With DFT-PBE, we obtain for the (010) facet of FeB-type YNi (4.1-Å-thick slab) (remark: doubtful) a work function Φ of 3.17 eV.